Compound & Symmetry & System & Functional & Remark & Result \\
\hline
Si(100)-(2×1):Cl with Cl–Si–Si–Cl dimers & - & S atom (in F2S, which has no bond to the surface; bonded to 2 F) of reacted SF4 (split into F2S (with no bond to the surface) and 2 × F (on Si)), coverage 0.85 per nm² & r2SCAN ΔSCF on r2SCAN+rVV10 geometries & not checked against measurements; other products may be lower; less sure, as electrons probably drifted into a level that the hole pulls down & ΔBE(S 2p3/2) vs. gas-phase SF$_{4}$ (reference S bonded to 4 F) -5.83 eV; electronic relaxation part of the sulfur 2p3/2 XPS shift, referenced to S attached to 4 F in SF$_{4}$ vapour -1.95 eV \\
rutile titanium dioxide & P4$_{2}$/mnm & substitutional Pd on the Ti site ($\mathrm{Pd_{Ti}}$), charge -2, spin 1, about D2h symmetry, nucleus: Ti with 6 O at 1.86 to 2.01 Å, 2.93 Å from the atom with the most spin, mean of 2 alike & DD-PBE0 on HSE06 geometries & hardly checked against measurements for such a metal; the orbital term is left out, and may be large & axial component of the ⁴⁷Ti hyperfine tensor, (A∥ − a$_{iso}$)/2 0.15 MHz \\
one V atom on a free-standing 1H-MoSe$_{2}$ sheet with an O impurity on one Se site of the upper surface & - & - & HSE06+rVV10 on r2SCAN+rVV10 geometries & not checked against measurements; assumes that the spin changes freely; a lower state that displaces an atom of the sheet isn't counted & permeation barrier across the sheet, referenced to the lowest-energy site 2.52 eV \\
gas-phase reaction RhHF2 → RhF + HF & - & - & CCSD(T)//PBE0-D3(BJ) & not checked against measurements; a large T1 diagnostic; the program warned about an electronic state & one-step activation enthalpy at 298 K 80.2 kJ/mol \\
a-Si$_{2}$N$_{2}$O & - & reaction Si-O + H2S → Si-SH + H-O of one molecule with one Si-O bond, at one 1.63 Å bond picked for a low transition state and for a low product, with the attacked Si bonded to 3 O and 1 N, and the leaving O to 2 Si at an angle of 120° to the bond, at the transition state & r2SCAN+rVV10 & a learned potential made the glass; the attacked bond doesn't fully break & Bader charge on the attacked Si atom 3.10 e; net atomic charge of the leaving O from Bader analysis -1.55 e; q$_{Bader}$(S of the molecule) -0.51 e; Bader charge on the transferred H atom 0.42 e \\
hydroxylated MgO(111) (13.1 bridging OH/nm²) after OH → F exchange at 13.1 sites per nm² & - & reaction OH(surface) + HF(g) → F(surface) + H2O(g), 0.92 nm² cell & rev-vdW-DF2//r2SCAN+rVV10 & not checked against measurements & mean ΔE$_{rxn}$ from zero up to this coverage -0.66 eV; ΔE$_{r}$ averaged over the coverage interval starting at 9.8 nm⁻² and ending at this coverage -0.41 eV \\
Ti2AlN & P63/mmc & Rh migration by the interstitial mechanism & r2SCAN meta-GGA & not checked against measurements & migration barrier within the (001) plane 0.23 eV; upper bound on the 3D migration barrier 8.39 eV; solution energy at the highest saddle point, relative to bulk Rh 0.94 eV \\
N at the Σ17 (530)[001] symmetric tilt grain boundary in bcc W & - & interstitial, 1.14 solute atoms per nm² & r2SCAN + Landauer transport & this method missed its lab check on pure metals' clean boundaries; may not be converged & solute-induced increase in specific grain boundary resistance 0.010 fΩ m²; ASR (area-specific resistance) 1.56 fΩ m²; mean reflection coefficient for electrons 56.7 %; areal Landauer conductance 0.3641 ×10¹⁵ S/m² \\
a-In–Ga–Zn–O with cation ratio In:Ga:Zn = 3:1:2 & - & Zn atom (neighbours O at 1.96, 1.98 and 2.00 Å; H at 1.64 Å; nearest metal Zn at 3.05 Å; 1.64 Å from the defect) at interstitial H (charge -1; as H on metal; nearest metals Zn at 1.6 Å, Zn at 1.8 Å, Zn at 3.0 Å, Zn at 3.6 Å and Ga at 3.7 Å) & HSE06 on r2SCAN geometries & such values missed their lab check; a learned potential made the glass; usually not the lowest form at this charge; includes a lasting rearrangement of the glass; the sign means little, as η is near 1 & nuclear quadrupole coupling constant C_Q of ⁶⁷Zn -19.8 MHz; quadrupolar asymmetry 0.90 \\
an extra Au atom in amorphous WN & - & relaxed from the largest voids, mean over sites & RPBE on r2SCAN geometries & the same calculation in r2SCAN missed its lab check; a learned potential made the glass; some hops end in hardly any well; single hops understate the barrier to diffusion & smallest single-jump activation barrier 1.62 eV \\
clean monoclinic HfO$_{2}$($\bar{1}$11) slab & - & surface O atom (bonded to H and 2 Hf; 0.1 Å above the adsorbate-free surface's top heavy atom) beside reacted CF3COOH (split into C2F3O2 (on Hf) and H (on O)), coverage 0.76 per nm² & r2SCAN+rVV10 & other products may be lower & length of the O–H bond 0.96 Å; shortest O–Hf bond length 2.15 Å; maximum O–Hf bond length 2.22 Å \\
elementary step SiHI$_{2}$* → SiI$_{2}$* + H* at the Si/Ti-terminated (0001) surface of Ti$_{5}$Si$_{3}$ & - & - & rev-vdW-DF2 & the program warned about an electronic state & Si-H separation at the saddle point for the dissociating bond 2.11 Å; ν‡ (magnitude of the imaginary frequency, fixed slab) 535 cm-1; net Bader charge of the adsorbate at the transition state -1.13 e; ZPE correction to the forward barrier -0.04 eV \\
second intermediate in the aqueous cleavage of the Si-O bond of Si(CH3)(OH)2-OSi(OH)3 (a cluster model of a low-k organosilicate) by HF2⁻ with NH4⁺ & - & 3 further explicit waters, etchant at 1 mol/L, its parts already together, associative path; at this point: adduct & ωB97M-V/SMD//B3LYP-D4 & - & Si–O(leaving group) Wiberg bond index 0.54; IAO net charge q(Si) of the central atom 1.83 e; leaving-oxygen IAO charge -1.04 e; Wiberg bond order (WBO) of the new silicon–fluorine bond 0.46 \\
alpha-alumina & R$\bar{3}$c & substitutional Pt on the Al site ($\mathrm{Pt_{Al}}$), charge -3, Pt relaxed off the site, no free-carrier scattering, 1e20 defects/cm³, averaged over directions & PBEsol (partly with r2SCAN force constants) + T-matrix and Boltzmann transport & the same calculation in r2SCAN missed its lab check on dopants that give free carriers; the defect's scattering is probably a little low; may not be converged in the phonon mesh & phonon thermal conductivity at 300 K with defect-induced force-constant changes but no mass difference 22.0 W m-1 K-1 \\
Fd-3m diamond doped to a level of 5.5×10²¹/cm³ by replacing 3.12% of its C with Si & - & periodic array of neutral dopants, at the undoped r2SCAN lattice, no spin-orbit coupling & TASK on r2SCAN geometries & not checked against measurements & Ω$_{cell}$ × rms electron–dopant matrix element M$_{kk}$′ for k and k′ 1.25 Å⁻¹ apart at 0.34 eV from the band edge 22 eV Å³ \\
cubic iridium & Fm$\bar{3}$m & (111) cleavage through a layer of substitutional La on Ir sites, 3.91 La per nm² or 1 per 4 primitive cells of the plane, neutral cell, cut between atomic planes 2.22 Å apart & r2SCAN meta-GGA & not checked against measurements; r2SCAN probably overstates the clean faces' magnetism & Griffith work of fracture after relaxation (both fracture surfaces together) 2.39 J m⁻² \\
pristine Cu(111) & - & surface Cu atom (bonded to 9 Cu, and to O of the adsorbate; 0.1 Å above the adsorbate-free surface's top heavy atom; one of 2 alike) beside the adsorbed product of the step OH* → O* + H* (earlier: OH is adsorbed alone), coverage 1.14 per nm² & r2SCAN+rVV10 & the product may have lower forms & d$_{min}$(Cu–Cu) 2.47 Å; upper end of the Cu–Cu bond-length range 2.66 Å; distance from surface Cu to the bonded O atom of the adsorbate 1.86 Å \\
4-atom Al cluster on β-Si$_{3}$N$_{4}$(10$\bar{1}$0) with 4.5 NH$_{2}$ and 4.5 NH per nm² & - & lowest flat-lying form & r2SCAN+rVV10 & may include a change of the surface itself & shortest intracluster Al–Al distance 2.51 Å; minimum distance to surface N atoms 2.02 Å; overall charge state of the cluster from Bader charge analysis 0.36 e; net Hirshfeld spin moment of the cluster 0.0 μ_B; adhesion energy relative to the free cluster frozen in its supported geometry (positive = bound) 3.41 eV \\
interphase-boundary diffusion of Cl along coincidence-matched Mo(110)/Ta-terminated WC-prototype TaN(0001) & - & matched at 15:14 surface cells, rotated by 0.4°, TaN strained by 1.4% and -0.7% & DFT (PBEsol) & the same calculation in r2SCAN missed its lab check; an idealized interface & sum of migration energy along [$\bar{1}$11] and any defect formation energy 3.19 eV; sum of migration energy along [1$\bar{1}$2] and any defect formation energy 3.04 eV; change in diffusion activation energy from bulk to boundary (direction of lowest activation energy) -0.12 eV; activation energy in the easiest direction minus the bulk value, plus the segregation energy -0.52 eV \\
initially clean Pd(111) after adsorption of 15.3 F atoms per nm² & - & removal of one surface atom as Pd(g), 0.79 nm² cell & rev-vdW-DF2//r2SCAN+rVV10 & not checked against measurements; a rebuilt layer, which a real surface needn't reach; an upper bound; its electronic state is in doubt; r2SCAN+rVV10's magnetism here may be an artefact & E$_{removal}$ (easiest site found, any ligands from the surface) 4.16 eV \\
WS2 & - & recoiling W atom, 2H polytype, bonded to 6 S, 150-atom cell at 0 K, at r2SCAN+rVV10's lattice, kicked about 3° off [10-10], 65° from pointing at a bonded neighbour, on a line that passes 1.4 Å from the W atom 2.8 Å ahead, one trajectory after a recoil of 35.7 eV & HSE06 on r2SCAN geometries & not checked against measurements & stored defect energy after relaxation 10.76 eV \\
amorphous gallium-zinc oxide (5:1 Ga:Zn) & - & Ga atom (bonded to 4 O; 3.08 Å from the defect) at an O vacancy (charge 0; the missing O was bonded to 2 Ga and 1 Zn; nearest metals Ga at 1.2 Å, Ga at 1.6 Å, Zn at 2.5 Å, Ga at 3.1 Å and Ga at 3.3 Å) & r2SCAN meta-GGA & such values missed their lab check; a learned potential made the glass & ⁷¹Ga quadrupole coupling C_Q (eQV_zz/h) -15.0 MHz; quadrupolar asymmetry 0.71 \\
bare Pt(111) & - & ordered monolayer of the carboxylic acid C3H6O2 (R-COOH → RCOO* + ½ H2, R = ethyl), 4.28 molecules per nm², 2 per cell & rev-vdW-DF2 & - & number of adsorbate–surface bonds averaged over the molecules 2 per molecule; average O–Pt bond length (molecule–surface) 2.12 Å \\
a-In–Ga–Zn–O with cation ratio In:Ga:Zn = 5:1:3 & - & O atom (of a hydroxyl; neighbours Zn at 2.05 Å (which has 5 O), In at 2.15 Å (5 O), In at 2.21 Å (5 O); H at 0.995 Å; 0.99 Å from the defect) at interstitial H (charge -1; as a hydroxyl; nearest metals In at 2.5 Å, In at 2.5 Å, Zn at 2.5 Å, In at 2.6 Å and In at 2.7 Å) & HSE06 ΔSCF on r2SCAN geometries & a learned potential made the glass; it may ionize in a larger cell; metals trap two of the electrons, and in HSE06 such forms are almost never as stable as charge +1; includes a lasting rearrangement of the glass; without the cell's charged background, about 0.2 eV higher per unit of positive charge & core-electron binding energy shift ΔCEBE of O 1s from the O mean in the defect-free film 1.21 eV \\
initially clean Ta(110) after adsorption of 1.1 O atoms per nm² & - & reaction 1/2 O2(g) → O(surface), 0.92 nm² cell & RPBE//r2SCAN+rVV10 & r2SCAN+rVV10 missed its lab check & mean ΔE$_{rxn}$ from zero up to this coverage -4.56 eV \\
the transition state for diffusion of N into the Al-terminated Al3Ti(110) surface & - & the most weakly bound atom of an adsorbed layer of 10.0 N atoms/nm² (7 per cell), with the others left on the surface, between its most stable site on the surface and that up to 2.15 Å deep & rev-vdW-DF2 & the layer reconstructs the surface, and other reconstructions may be lower; the highest saddle may be that of a move along the surface; the saddle leads to a state with a displaced host atom & maximum host-atom displacement induced by all N atoms in the cell 2.90 Å; substrate distortion energy E$_{dist}$ per cell from all nitrogen atoms combined 5.65 eV \\
amorphous In-Ga-Zn oxide (In:Ga:Zn = 1:1:2) & - & In atom (with a share of the trapped electrons; neighbours O at 2.15, 2.24, 2.25 and 2.37 Å; nearest metal Ga at 2.76 Å; 2.87 Å from the defect) at interstitial H (charge -1; as a hydroxyl; nearest metals Zn at 2.4 Å, In at 2.6 Å, In at 2.7 Å, Ga at 2.9 Å and Zn at 2.9 Å) & LAK on r2SCAN geometries & such values missed their lab check, which had only other elements; a learned potential made the glass; it may ionize in a larger cell; metals trap two of the electrons, and in HSE06 such forms are almost never as stable as charge +1; includes a lasting rearrangement of the glass; the sign means little, as η is near 1 & ¹¹⁵In quadrupolar coupling constant C_Q -227 MHz; quadrupolar asymmetry 0.81 \\
cubic indium oxide & - & substitutional Rh on the In site ($\mathrm{Rh_{In}}$), charge +2, spin 1, on the In site with 6 O at a mean 2.18 Å, about Ci symmetry & r2SCAN on HSE06 geometries & - & total indium spin population 0.02 electrons; total oxygen spin population 0.89 electrons; total rhodium spin population 1.08 electrons \\
wurtzite aluminum nitride & P6$_{3}$mc & Ga–Zr complex ($\mathrm{Ga_{Al}}$–$\mathrm{Zr_{Al}}$), charge 0, spin 1/2, about Cs symmetry, nucleus: Al with 4 N at 1.87 to 1.93 Å, 2.93 Å from the atom with the most spin, mean of 2 alike & r2SCAN on HSE06 geometries & the isotropic part lacks core polarization & isotropic component of the aluminum-27 hyperfine interaction 4.69 MHz; b(²⁷Al) = (A$_{∥}$ − A$_{iso}$)/2 -0.61 MHz \\
a-In–Ga–Zn–O with cation ratio In:Ga:Zn = 4:1:1 & - & O atom (bonded to 1 In and 2 Ga; to 2 In and 2 Ga without the defect; 2.81 Å from the defect) at an O vacancy (charge +2; the missing O was bonded to 3 In and 1 Ga; nearest metals Ga at 2.3 Å, In at 2.6 Å, In at 2.6 Å, In at 2.6 Å and Zn at 2.7 Å) & LAK on r2SCAN geometries & such values missed their lab check; a learned potential made the glass & ¹⁷O quadrupole coupling C_Q (eQV_zz/h) 4.44 MHz \\
bulk SiGe (F-43m) in which V substitutes for 6.25% of the Ge (N_V = 1.5×10²¹ cm⁻³) & - & ordered alloy, periodic array of neutral dopants, at the undoped r2SCAN lattice, no spin-orbit coupling & LAK on r2SCAN geometries & not checked against measurements & band centre of the majority-spin V d states in the conduction band above the VBM 1.51 eV; majority-spin conduction-band V d level, bottom relative to E$_{VBM}$ 1.20 eV; top of the majority-spin V d level in the conduction band above the valence band edge 2.20 eV; fractional occupation of the majority-spin V d level in the CB 0.0 %; V site-projected fraction of the majority-channel V d-like CB states 58 % \\
MgCp2 adsorbed on Si0.5Ge0.5(100), with OH on each dimer's Si and H on its Ge, on alternate sides of the row & - & coverage 0.82 per nm², intact & r2SCAN+rVV10 & one random arrangement of the alloy & surface distortion energy 0.10 eV; E$_{def}$(adsorbate) 0.43 eV; interaction term of the adsorption energy, with adsorbate and surface in their deformed geometries -1.38 eV; nonlocal dispersion component of E$_{ads}$ -0.49 eV \\